Computed values

ZrO2 (space group P42/nmc), Cr on Zr's site, in the growth that favours it most, with chemical potentials relative to the elements of -4.49 eV for Cr and -8.96 eV for Zr / r2SCAN with HSE06 band edges (remark: not checked against measurements) / defect formation energy at mid-gap 1.12 eV
low-density a-InGaZnO4 (ρ = 4.75 g/cm³), O atom (bonded to 2 Ga and 1 Zn at 1.83 to 2.04 Å), pristine structure from quench run 4 / HSE06 on r2SCAN geometries (remark: such values missed their lab check; a learned potential made the glass) / C_Q(¹⁷O) -4.82 MHz
ring opening of adsorbed cyclo[CCCCHCHCH] to CCHCHCHCC* on Ru(10-15) / harmonic transition-state theory on RPBE//rev-vdW-DF2 (remark: no saddle, as the path falls straight to the products) / decadic logarithm of the forward rate coefficient in s⁻¹ at 200 °C 7.9 / decadic logarithm of the forward rate coefficient in s⁻¹ at 300 °C 8.8 / decadic logarithm of the forward rate coefficient in s⁻¹ at 400 °C 9.4 / log10 of the reverse rate constant in s⁻¹ at 300 °C 0.9
Be-Hf co-doped wurtzite AlN with 16.7% Be and 16.7% Hf on the cation sites, cell and ions relaxed to zero stress, one Al32Be8Hf8N48 SQS cell, single ferroelectric domain / r²SCAN (remark: the same calculation in r2SCAN+rVV10 missed its lab check) / piezoelectric modulus d33 13.9 pm/V / piezoelectric modulus d31 -5.0 pm/V / piezoelectric modulus d15 -0.8 pm/V / effective piezoelectric coefficient d33,f of a clamped film along c 9.06 pm/V
Ti on W's site beside a vacancy of S in free-standing monolayer 2H-WS2 / r2SCAN+rVV10 (remark: such values missed their lab check) / (1-/0) thermodynamic transition level above the valence band edge 0.73 eV / (1-/0) thermodynamic transition level below the conduction band edge 1.24 eV / (0/-1) transition level referenced to vacuum -5.22 eV / (2-/1-) thermodynamic transition level above the valence band edge 1.79 eV / (2-/1-) thermodynamic transition level below the conduction band edge 0.18 eV / (-1/-2) transition level referenced to vacuum -4.16 eV
HfO2 on In-terminated InP(001), mean line of the regular P atoms inside the InP in a stack / HSE06 ΔSCF (remark: one small model of the interface) / P 2p3/2 BE referenced to the InP VBM (calibrated to a single experimental peak) 127.66 eV
monoclinic HfO2, C_O, 4-fold Hf-coordinated O site, mean distance 2.20 Å, total magnetic moment 0 μB for q = 0 and 1 μB for q = -1 / HSE (remark: one charge is never the lowest (negative U); a lower electronic state was found; the host also self-traps holes; such energies were too low in their lab check) / Eem for hole capture at q = -1 (vertical, if radiative) 0.90 eV
CH2 adsorbate on the Hf/N-terminated HfN(100) facet / rev-vdW-DF2 (remark: the program warned about an electronic state) / Bader charge on the adsorbate (net) -1.01 e / work function change upon adsorption at one adsorbate per 1.03 nm² 0.44 eV / largest harmonic frequency of the adsorbed species 2940 cm⁻¹
N-bound MoO2Br fragment from the reaction of MoO2Br2 with surface N-H (byproduct HBr) on amorphous Si3N4 having 4.3 NH2 and 4.3 NH per nm², reaction MoO2Br* + H2 → MoHOBr(OH)*, 1.16 nm² surface unit cell / r2SCAN+rVV10 (remark: its edge-sharing tetrahedra may be unusually reactive; one patch of a glass that a learned potential made; the precursor's own reaction is doubtful; the slab has a lower form) / final-state (FS) bond length of the new H–O bond 0.96 Å / final-state (FS) bond length of the new Mo–H bond 1.67 Å
silicon (100)-(2×1) with a single chlorine on each dimer atom, etch step (*Ge)SiCl3 + Cl(g) → *Ge• + SiCl4(g) (Cl• breaking the last Si-Ge back bond, from the Si side; once the site has reacted with 2 Cl2; Ge in place of two of the site's Si neighbours), surface unit cell of 1.18 nm² / r2SCAN+rVV10 (remark: this method missed its lab check on barriers; includes the strain of a crowded layer; semilocal DFT tends to lower or remove radicals' barriers) / barrier height measured from the adsorbed state 0.40 eV / reverse reaction barrier with the products still adsorbed 4.84 eV
amorphous SiO2 with 4.1 OH per nm², reaction [C5H13O2Si]* + Mo(PhEt)2 → [C5H13O2Si]Mo(PhEt)* + PhEt (Mo(PhEt)2 = bis(ethylbenzene)molybdenum) at a full inhibitor layer of trimethoxy(propyl)silane (bound by Si(nPr)(OMe)3 + H* → SiC5H13O2* + CH4O; 2.8 per nm²), 1.45 nm² cell / rev-vdW-DF2//r2SCAN+rVV10 (remark: not checked against measurements; from a constrained structure, not a true saddle; one patch of a glass that a learned potential made; the slab has a lower form) / TS energy relative to separated reactants 2.26 eV / barrier height measured from the adsorbed state 2.88 eV
H3PO4-assisted hydrolysis of the Si–N bond in the silicon nitride cluster model Si(NH2)2(OH)-NHSiH3 in aqueous solution, 3 added explicit waters, c(etchant) = 1 mol/L, along the associative path / LC-ωPBE-D3(BJ)/SMD//B3LYP-D4 (remark: this method missed its lab check; in ωB97M-V/SMD it lies below a neighboring minimum, so is no barrier from that side) / Gibbs energy of the sixth transition state relative to the separated reactants (H transfer, 25 °C) -28.2 kJ/mol / Gibbs energy of the seventh transition state relative to the separated reactants (H transfer, 25 °C) -30.2 kJ/mol
dissociation of CHCHC* into CCHC* and H* on the Si-terminated TiSi(210) surface (lattice parameters b < c < a) / harmonic transition-state theory on optB88-vdW//rev-vdW-DF2 (remark: the same calculation in rev-vdW-DF2 missed its lab check on barriers) / decadic logarithm of the forward rate coefficient in s⁻¹ at 200 °C 2.0 / decadic logarithm of the forward rate coefficient in s⁻¹ at 300 °C 4.0 / decadic logarithm of the forward rate coefficient in s⁻¹ at 400 °C 5.4 / log10 of the site-normalized backward rate constant in s⁻¹ at unit coverages, 300 °C 7.5
free pair of neutral silicon and cobalt atoms, lowest-energy electronic solution found, head-on encounter, energy as ECM / scalar-relativistic CCSD(T) (remark: not checked against measurements) / minimum interatomic separation R_min in a collision at 1 eV 1.578 Å / minimum interatomic separation R_min in a collision at 3 eV 1.500 Å / minimum interatomic separation R_min in a collision at 10 eV 1.326 Å / minimum interatomic separation R_min in a collision at 30 eV 1.112 Å / minimum interatomic separation R_min in a collision at 100 eV 0.878 Å / minimum interatomic separation R_min in a collision at 300 eV 0.672 Å
bare W(110), Hf(NO3)4 adsorbed on a full inhibitor layer of acetic acid (bound by AcOH → C2H3O2* + ½ H2; 7.4 per nm²), less one molecule per cell,, 1.48 nm² cell, gas at 10 Pa / transition-state theory on r2SCAN+rVV10 (remark: not checked against measurements; the adsorbed precursor is ionized, so this holds only at about one per cell; with estimated vibrations) / log10(equilibrium coverage) of the molecularly adsorbed species at 250 °C, as a fraction of sites and with reactions neglected -4.4
adsorbate-free Ir(111), Cl atom (bonded to Si, and to Ir of the surface; Cl-Si 2.43 Å, Cl-surface Ir 2.42 Å; one of 2 alike) of intact adsorbed SiHCl3, adsorbed at an areal density of 0.98/nm² / r2SCAN on r2SCAN+rVV10 geometries (remark: partly dissociated, with a bond stretched by over 18%; at best metastable, as a reacted form is lower) / Bader effective charge of chlorine in the ground state -0.53 e / Bader charge on Cl in the core-hole state, including the charge of the hole -0.02 e / change in adsorbate Bader electron population from the ground state to the core-hole state (overestimates electron transfer) 0.68
SiC (space group F-43m), in shear on (111) along [1-10], other stresses relaxed / r²SCAN (remark: not checked against measurements) / engineering shear strain γ at the ideal shear strength 35 %
Rh(C2H4)2(acac) adsorbed on Rh(111) precovered with 15.9 Si per nm², 1.57 nm² cell, acac: acetylacetonate / optB88-vdW//rev-vdW-DF2 (remark: the same calculation in rev-vdW-DF2 missed its lab check on clean surfaces) / adsorption energy ΔE_ads (exothermic negative) -1.21 eV
free pair of neutral palladium and mercury atoms, lowest state identified, spin-unrestricted SCF / scalar-relativistic r2SCAN (remark: spin-contaminated, so the true ground state's may differ) / Nα − Nβ at R = 0.5 Å 0.00 / Nα − Nβ at R = 1 Å 2 / Nα − Nβ at R = 1.2 Å 2
delta-TiN / r2SCAN+rVV10//rev-vdW-DF2 (remark: not checked against measurements) / harmonic-phonon reaction enthalpy for formation from solid Ti and N2 gas (298 K, 1 bar) -2.033 eV atom⁻¹
a-Al2O3 (7.2 OH/nm²), SiHCl3 adsorbed, 1.11 nm² surface unit cell / transition-state theory on ωB97M-V//r2SCAN+rVV10 (remark: not checked against measurements; includes a surface proton's move; one patch of a glass that a learned potential made; the slab has a lower form) / Arrhenius activation energy Ea,des for desorption of the intact molecule, T = 250 °C 0.94 eV / log10 of the molecular desorption rate constant in s⁻¹ at 150 °C 6.4 / log10 of the molecular desorption rate constant in s⁻¹ at 250 °C 8.6 / log10 of the molecular desorption rate constant in s⁻¹ at 350 °C 10.0 / log10 of the molecular desorption rate constant in s⁻¹ at 450 °C 11.0
free pair of neutral sulfur and gallium atoms, lowest-energy electronic solution found, head-on encounter, energy as ECM / scalar-relativistic r2SCAN (remark: not checked against measurements) / minimum interatomic separation R_min in a collision at 1000 eV 0.495 Å / minimum interatomic separation R_min in a collision at 3000 eV 0.3283 Å
hafnon (HfSiO4), Cl_i / r²SCAN (remark: the guest may have taken a host atom's site; this charge state isn't settled) / QTAIM charge of the Cl atom with the defect in the -3 charge state -0.67 e
zinc-blende AlP, C_i / r2SCAN with HSE06 band edges (remark: a lower state may be missing; a charge may not be stable) / (1+/2+) thermodynamic transition level above the valence band edge 0.23 eV / (1+/2+) thermodynamic transition level below the conduction band edge 2.05 eV / (2-/1-) thermodynamic transition level above the valence band edge 2.24 eV / (2-/1-) thermodynamic transition level below the conduction band edge 0.04 eV